Simulation summary

## zinc(II) oxide, Si substitutional on Zn, defects of charge +2 at 1 × 10²⁰ cm⁻³, no scattering by free electrons or holes
r2SCAN + T-matrix and Boltzmann transport results
remark: this method missed its lab check on dopants that give free carriers
average inverse relaxation time for phonon-defect scattering at 1.5 THz (mass term only): 0.27 ns⁻¹
average inverse relaxation time for phonon-defect scattering at 2 THz (mass term only): 0.84 ns⁻¹
average inverse relaxation time for phonon-defect scattering at 3 THz (mass term only): 8.0 ns⁻¹
average inverse relaxation time for phonon-defect scattering at 4 THz (mass term only): 21 ns⁻¹

## 3C-silicon carbide, Pd substitutional on C, defects of charge +2 at 1 × 10²⁰ cm⁻³, no scattering by free electrons or holes
HSE06 (partly with r2SCAN force constants) + T-matrix and Boltzmann transport results
remark: the same calculation in r2SCAN missed its lab check on dopants that give free carriers; from a small supercell, whose images affect the defect strongly
average inverse relaxation time for phonon-defect scattering at 2 THz (mass term only): 0.94 ns⁻¹
average inverse relaxation time for phonon-defect scattering at 3 THz (mass term only): 7.3 ns⁻¹
average inverse relaxation time for phonon-defect scattering at 4 THz (mass term only): 48 ns⁻¹
average inverse relaxation time for phonon-defect scattering at 6 THz (mass term only): 340 ns⁻¹
average inverse relaxation time for phonon-defect scattering at 8 THz (mass term only): 89 ns⁻¹
average inverse relaxation time for phonon-defect scattering at 12 THz (mass term only): 70 ns⁻¹

## cubic boron arsenide (space group F-43m, cubic), P substitutional on B, defects of charge +2 at 1 × 10²⁰ cm⁻³, no scattering by free electrons or holes
r2SCAN + T-matrix and Boltzmann transport results
remark: this method missed its lab check on dopants that give free carriers
average inverse relaxation time for phonon-defect scattering at 1.5 THz (mass term only): 0.017 ns⁻¹
average inverse relaxation time for phonon-defect scattering at 2 THz (mass term only): 0.057 ns⁻¹
average inverse relaxation time for phonon-defect scattering at 3 THz (mass term only): 0.37 ns⁻¹
average inverse relaxation time for phonon-defect scattering at 4 THz (mass term only): 2.0 ns⁻¹
average inverse relaxation time for phonon-defect scattering at 6 THz (mass term only): 4.2 ns⁻¹
average inverse relaxation time for phonon-defect scattering at 8 THz (mass term only): 1.1 ns⁻¹

## zinc-blende GaAs (space group F-43m), Ag on Ga's site, charge -2, no free-carrier scattering, 1e20 defects/cm³
HSE06 (partly with r2SCAN force constants) + T-matrix and Boltzmann transport results
remark: the same calculation in r2SCAN missed its lab check on dopants that give free carriers
average inverse relaxation time for phonon-defect scattering at 0.5 THz (mass term only): 0.0032 ns⁻¹
average inverse relaxation time for phonon-defect scattering at 1 THz (mass term only): 0.069 ns⁻¹
average inverse relaxation time for phonon-defect scattering at 1.5 THz (mass term only): 0.67 ns⁻¹
average inverse relaxation time for phonon-defect scattering at 2 THz (mass term only): 7.1 ns⁻¹
average inverse relaxation time for phonon-defect scattering at 3 THz (mass term only): 7.5 ns⁻¹
average inverse relaxation time for phonon-defect scattering at 4 THz (mass term only): 1.4 ns⁻¹

## monoclinic hafnia (space group P2_1/c, monoclinic), As substitutional on O, threefold-coordinated O site, charge state -1, As displaced off-site on relaxation, free-carrier scattering neglected, defect concentration 1×10²⁰ cm⁻³
r2SCAN + T-matrix and Boltzmann transport results
remark: this method missed its lab check on dopants that give free carriers; the host's anharmonic force constants fit less well than usual
average inverse relaxation time for phonon-defect scattering at 1.5 THz (mass term only): 0.18 ns⁻¹
average inverse relaxation time for phonon-defect scattering at 2 THz (mass term only): 0.73 ns⁻¹
average inverse relaxation time for phonon-defect scattering at 3 THz (mass term only): 19 ns⁻¹
average inverse relaxation time for phonon-defect scattering at 4 THz (mass term only): 14 ns⁻¹
average inverse relaxation time for phonon-defect scattering at 6 THz (mass term only): 27 ns⁻¹
average inverse relaxation time for phonon-defect scattering at 8 THz (mass term only): 42 ns⁻¹

## zinc-blende aluminium phosphide (space group F-43m, cubic), Ge substitutional on Al, defects of charge +1 at 1 × 10²⁰ cm⁻³, no scattering by free electrons or holes
r2SCAN + T-matrix and Boltzmann transport results
remark: this method missed its lab check on dopants that give free carriers
average inverse relaxation time for phonon-defect scattering at 1 THz (mass term only): 0.11 ns⁻¹
average inverse relaxation time for phonon-defect scattering at 1.5 THz (mass term only): 0.69 ns⁻¹
average inverse relaxation time for phonon-defect scattering at 2 THz (mass term only): 3.2 ns⁻¹
average inverse relaxation time for phonon-defect scattering at 3 THz (mass term only): 67 ns⁻¹
average inverse relaxation time for phonon-defect scattering at 4 THz (mass term only): 71 ns⁻¹
average inverse relaxation time for phonon-defect scattering at 6 THz (mass term only): 39 ns⁻¹

## rhombohedral indium gallium zinc oxide (space group R3m, rhombohedral), Cr substitutional on Ga, ordered model, q = +1, spin moment 2 μB, without phonon-carrier scattering, n_def = 1×10²⁰ cm⁻³
r2SCAN + T-matrix and Boltzmann transport results
remark: this method missed its lab check on dopants that give free carriers; leaves out scattering by the defect's spin or reorientation; the real, disordered material conducts heat much less well
average inverse relaxation time for phonon-defect scattering at 0.5 THz (mass term only): 0.00036 ns⁻¹
average inverse relaxation time for phonon-defect scattering at 1 THz (mass term only): 0.0056 ns⁻¹
average inverse relaxation time for phonon-defect scattering at 1.5 THz (mass term only): 0.029 ns⁻¹
average inverse relaxation time for phonon-defect scattering at 2 THz (mass term only): 0.087 ns⁻¹
average inverse relaxation time for phonon-defect scattering at 3 THz (mass term only): 0.17 ns⁻¹
average inverse relaxation time for phonon-defect scattering at 4 THz (mass term only): 0.83 ns⁻¹

## silicon, substitutional Pb dopant, neutral, defect concentration 1 × 10²⁰ cm⁻³
r2SCAN + T-matrix and Boltzmann transport results
remark: this method missed its lab check
average inverse relaxation time for phonon-defect scattering at 1 THz (mass term only): 1.5 ns⁻¹
average inverse relaxation time for phonon-defect scattering at 1.5 THz (mass term only): 15 ns⁻¹
average inverse relaxation time for phonon-defect scattering at 2 THz (mass term only): 200 ns⁻¹
average inverse relaxation time for phonon-defect scattering at 3 THz (mass term only): 140 ns⁻¹
average inverse relaxation time for phonon-defect scattering at 4 THz (mass term only): 75 ns⁻¹
average inverse relaxation time for phonon-defect scattering at 6 THz (mass term only): 75 ns⁻¹

## wurtzite BeO (space group P63mc), H on O's site, charge -1, H relaxed off the site, like an interstitial beside a vacancy, no free-carrier scattering, 1e20 defects/cm³
PBEsol (partly with r2SCAN force constants) + T-matrix and Boltzmann transport results
remark: the same calculation in r2SCAN missed its lab check on dopants that give free carriers
average inverse relaxation time for phonon-defect scattering at 3 THz (mass term only): 0.13 ns⁻¹
average inverse relaxation time for phonon-defect scattering at 4 THz (mass term only): 0.39 ns⁻¹
average inverse relaxation time for phonon-defect scattering at 6 THz (mass term only): 1.7 ns⁻¹
average inverse relaxation time for phonon-defect scattering at 8 THz (mass term only): 4.7 ns⁻¹
average inverse relaxation time for phonon-defect scattering at 12 THz (mass term only): 30 ns⁻¹
average inverse relaxation time for phonon-defect scattering at 16 THz (mass term only): 51 ns⁻¹

## indium(III) phosphide, vanadium substitutional on In, neutral defect with 2 unpaired electrons, concentration 1 × 10²⁰ cm⁻³
HSE06 (partly with r2SCAN force constants) + T-matrix and Boltzmann transport results
remark: the same calculation in r2SCAN missed its lab check; leaves out scattering by the defect's spin or reorientation
average inverse relaxation time for phonon-defect scattering at 0.5 THz (mass term only): 0.014 ns⁻¹
average inverse relaxation time for phonon-defect scattering at 1 THz (mass term only): 0.26 ns⁻¹
average inverse relaxation time for phonon-defect scattering at 1.5 THz (mass term only): 1.8 ns⁻¹
average inverse relaxation time for phonon-defect scattering at 2 THz (mass term only): 10 ns⁻¹
average inverse relaxation time for phonon-defect scattering at 3 THz (mass term only): 58 ns⁻¹

## bixbyite indium(III) oxide (space group Ia-3, cubic), Cr substitutional on In, C2-symmetric In site, charge +1, 2 unpaired electrons, no free-carrier scattering, 1e20 defects/cm³
r2SCAN + T-matrix and Boltzmann transport results
remark: this method missed its lab check on dopants that give free carriers; leaves out scattering by the defect's spin or reorientation
average inverse relaxation time for phonon-defect scattering at 0.5 THz (mass term only): 0.0046 ns⁻¹
average inverse relaxation time for phonon-defect scattering at 1 THz (mass term only): 0.070 ns⁻¹
average inverse relaxation time for phonon-defect scattering at 1.5 THz (mass term only): 0.35 ns⁻¹
average inverse relaxation time for phonon-defect scattering at 2 THz (mass term only): 1.1 ns⁻¹
average inverse relaxation time for phonon-defect scattering at 3 THz (mass term only): 5.9 ns⁻¹
average inverse relaxation time for phonon-defect scattering at 4 THz (mass term only): 23 ns⁻¹

## cubic carbon (space group Fd-3m, cubic), substitutional La dopant, defects of charge +1 at 1 × 10²⁰ cm⁻³, no scattering by free electrons or holes
PBEsol (partly with r2SCAN force constants) + T-matrix and Boltzmann transport results
remark: the same calculation in r2SCAN missed its lab check on dopants that give free carriers; from a small supercell, whose images affect the defect strongly
average inverse relaxation time for phonon-defect scattering at 4 THz (mass term only): 11 ns⁻¹
average inverse relaxation time for phonon-defect scattering at 6 THz (mass term only): 360 ns⁻¹
average inverse relaxation time for phonon-defect scattering at 8 THz (mass term only): 510 ns⁻¹
average inverse relaxation time for phonon-defect scattering at 12 THz (mass term only): 85 ns⁻¹
average inverse relaxation time for phonon-defect scattering at 16 THz (mass term only): 57 ns⁻¹
average inverse relaxation time for phonon-defect scattering at 24 THz (mass term only): 80 ns⁻¹

## wurtzite AlN (space group P63mc), Sn on Al's site, charge +1, no free-carrier scattering, 1e20 defects/cm³
r2SCAN + T-matrix and Boltzmann transport results
remark: this method missed its lab check on dopants that give free carriers
average inverse relaxation time for phonon-defect scattering at 2 THz (mass term only): 1.8 ns⁻¹
average inverse relaxation time for phonon-defect scattering at 3 THz (mass term only): 17 ns⁻¹
average inverse relaxation time for phonon-defect scattering at 4 THz (mass term only): 150 ns⁻¹
average inverse relaxation time for phonon-defect scattering at 6 THz (mass term only): 150 ns⁻¹
average inverse relaxation time for phonon-defect scattering at 8 THz (mass term only): 58 ns⁻¹
average inverse relaxation time for phonon-defect scattering at 12 THz (mass term only): 69 ns⁻¹

## cubic boron phosphide, Ru substitutional on B, defects of charge +1 at 1 × 10²⁰ cm⁻³, no scattering by free electrons or holes
HSE06 (partly with r2SCAN force constants) + T-matrix and Boltzmann transport results
remark: the same calculation in r2SCAN missed its lab check on dopants that give free carriers; from a small supercell, whose images affect the defect strongly
average inverse relaxation time for phonon-defect scattering at 1.5 THz (mass term only): 0.33 ns⁻¹
average inverse relaxation time for phonon-defect scattering at 2 THz (mass term only): 1.2 ns⁻¹
average inverse relaxation time for phonon-defect scattering at 3 THz (mass term only): 11 ns⁻¹
average inverse relaxation time for phonon-defect scattering at 4 THz (mass term only): 100 ns⁻¹
average inverse relaxation time for phonon-defect scattering at 6 THz (mass term only): 170 ns⁻¹
average inverse relaxation time for phonon-defect scattering at 8 THz (mass term only): 80 ns⁻¹

## β-gallium(III) oxide, Al substitutional on Ga, Ga(tet) site, q = 0, N_def = 1e20 cm⁻³
r2SCAN + T-matrix and Boltzmann transport results
remark: this method missed its lab check
average inverse relaxation time for phonon-defect scattering at 1.5 THz (mass term only): 0.14 ns⁻¹
average inverse relaxation time for phonon-defect scattering at 2 THz (mass term only): 0.51 ns⁻¹
average inverse relaxation time for phonon-defect scattering at 3 THz (mass term only): 2.5 ns⁻¹
average inverse relaxation time for phonon-defect scattering at 4 THz (mass term only): 12 ns⁻¹
average inverse relaxation time for phonon-defect scattering at 6 THz (mass term only): 33 ns⁻¹

## zinc-blende GaP (space group F-43m), H on P's site, neutral, H relaxed off the site, like an interstitial beside a vacancy, 1e20 defects/cm³
r2SCAN + T-matrix and Boltzmann transport results
remark: this method missed its lab check
average inverse relaxation time for phonon-defect scattering at 0.5 THz (mass term only): 0.0016 ns⁻¹
average inverse relaxation time for phonon-defect scattering at 1 THz (mass term only): 0.027 ns⁻¹
average inverse relaxation time for phonon-defect scattering at 1.5 THz (mass term only): 0.15 ns⁻¹
average inverse relaxation time for phonon-defect scattering at 2 THz (mass term only): 0.53 ns⁻¹
average inverse relaxation time for phonon-defect scattering at 3 THz (mass term only): 4.6 ns⁻¹

## α-aluminum oxide (space group R-3c, rhombohedral), Ca substitutional on Al, defects of charge -1 at 1 × 10²⁰ cm⁻³, no scattering by free electrons or holes
PBEsol (partly with r2SCAN force constants) + T-matrix and Boltzmann transport results
remark: the same calculation in r2SCAN missed its lab check on dopants that give free carriers
average inverse relaxation time for phonon-defect scattering at 2 THz (mass term only): 0.020 ns⁻¹
average inverse relaxation time for phonon-defect scattering at 3 THz (mass term only): 0.12 ns⁻¹
average inverse relaxation time for phonon-defect scattering at 4 THz (mass term only): 0.46 ns⁻¹
average inverse relaxation time for phonon-defect scattering at 6 THz (mass term only): 5.6 ns⁻¹
average inverse relaxation time for phonon-defect scattering at 8 THz (mass term only): 23 ns⁻¹
average inverse relaxation time for phonon-defect scattering at 12 THz (mass term only): 16 ns⁻¹

## germanium, substitutional Au dopant, defects of charge -1 at 1 × 10²⁰ cm⁻³, no scattering by free electrons or holes
HSE06 (partly with r2SCAN force constants) + T-matrix and Boltzmann transport results
remark: the same calculation in r2SCAN missed its lab check on dopants that give free carriers; rough, as its electronic state depends on the k-points; the force constants are rough
average inverse relaxation time for phonon-defect scattering at 0.5 THz (mass term only): 0.033 ns⁻¹
average inverse relaxation time for phonon-defect scattering at 1 THz (mass term only): 0.77 ns⁻¹
average inverse relaxation time for phonon-defect scattering at 1.5 THz (mass term only): 11 ns⁻¹
average inverse relaxation time for phonon-defect scattering at 2 THz (mass term only): 69 ns⁻¹
average inverse relaxation time for phonon-defect scattering at 3 THz (mass term only): 24 ns⁻¹
average inverse relaxation time for phonon-defect scattering at 4 THz (mass term only): 10 ns⁻¹

## gallium(III) nitride, H substitutional on N, neutral, off-site H, vacancy–interstitial-like, defect concentration 1×10²⁰ cm⁻³
PBEsol (partly with r2SCAN force constants) + T-matrix and Boltzmann transport results
remark: the same calculation in r2SCAN missed its lab check; from a small supercell, whose images affect the defect strongly
average inverse relaxation time for phonon-defect scattering at 1 THz (mass term only): 0.0016 ns⁻¹
average inverse relaxation time for phonon-defect scattering at 1.5 THz (mass term only): 0.0079 ns⁻¹
average inverse relaxation time for phonon-defect scattering at 2 THz (mass term only): 0.024 ns⁻¹
average inverse relaxation time for phonon-defect scattering at 3 THz (mass term only): 0.11 ns⁻¹
average inverse relaxation time for phonon-defect scattering at 4 THz (mass term only): 0.42 ns⁻¹
average inverse relaxation time for phonon-defect scattering at 6 THz (mass term only): 0.66 ns⁻¹

## magnesia, Pt substitutional on Mg, neutral defect with 2 unpaired electrons, concentration 1 × 10²⁰ cm⁻³
HSE06 (partly with r2SCAN force constants) + T-matrix and Boltzmann transport results
remark: the same calculation in r2SCAN missed its lab check; leaves out scattering by the defect's spin or reorientation
average inverse relaxation time for phonon-defect scattering at 2 THz (mass term only): 12 ns⁻¹
average inverse relaxation time for phonon-defect scattering at 3 THz (mass term only): 550 ns⁻¹
average inverse relaxation time for phonon-defect scattering at 4 THz (mass term only): 170 ns⁻¹
average inverse relaxation time for phonon-defect scattering at 6 THz (mass term only): 46 ns⁻¹
average inverse relaxation time for phonon-defect scattering at 8 THz (mass term only): 26 ns⁻¹
average inverse relaxation time for phonon-defect scattering at 12 THz (mass term only): 22 ns⁻¹

## aluminum arsenide, Fe substitutional on Al, neutral defect with 5 unpaired electrons, concentration 1 × 10²⁰ cm⁻³
r2SCAN + T-matrix and Boltzmann transport results
remark: this method missed its lab check; leaves out scattering by the defect's spin or reorientation
average inverse relaxation time for phonon-defect scattering at 0.5 THz (mass term only): 0.0024 ns⁻¹
average inverse relaxation time for phonon-defect scattering at 1 THz (mass term only): 0.044 ns⁻¹
average inverse relaxation time for phonon-defect scattering at 1.5 THz (mass term only): 0.31 ns⁻¹
average inverse relaxation time for phonon-defect scattering at 2 THz (mass term only): 1.7 ns⁻¹
average inverse relaxation time for phonon-defect scattering at 3 THz (mass term only): 13 ns⁻¹
average inverse relaxation time for phonon-defect scattering at 4 THz (mass term only): 7.6 ns⁻¹

## beta-silicon nitride (space group P6_3/m, hexagonal), As substitutional on N, N Wyckoff site 6h, neutral charge state, As displaced from the site on relaxation, defect density 1 × 10²⁰ cm⁻³
r2SCAN + T-matrix and Boltzmann transport results
remark: this method missed its lab check; this method makes the pure crystal's conductivity far too high
average inverse relaxation time for phonon-defect scattering at 2 THz (mass term only): 0.81 ns⁻¹
average inverse relaxation time for phonon-defect scattering at 3 THz (mass term only): 11 ns⁻¹
average inverse relaxation time for phonon-defect scattering at 4 THz (mass term only): 77 ns⁻¹
average inverse relaxation time for phonon-defect scattering at 6 THz (mass term only): 110 ns⁻¹
average inverse relaxation time for phonon-defect scattering at 8 THz (mass term only): 74 ns⁻¹
average inverse relaxation time for phonon-defect scattering at 12 THz (mass term only): 58 ns⁻¹

## aluminum antimonide, Te substitutional on Sb, defects of charge +1 at 1 × 10²⁰ cm⁻³, no scattering by free electrons or holes
PBEsol (partly with r2SCAN force constants) + T-matrix and Boltzmann transport results
remark: the same calculation in r2SCAN missed its lab check on dopants that give free carriers
average inverse relaxation time for phonon-defect scattering at 0.5 THz (mass term only): 0.00020 ns⁻¹
average inverse relaxation time for phonon-defect scattering at 1 THz (mass term only): 0.0046 ns⁻¹
average inverse relaxation time for phonon-defect scattering at 1.5 THz (mass term only): 0.075 ns⁻¹
average inverse relaxation time for phonon-defect scattering at 2 THz (mass term only): 0.24 ns⁻¹
average inverse relaxation time for phonon-defect scattering at 3 THz (mass term only): 0.12 ns⁻¹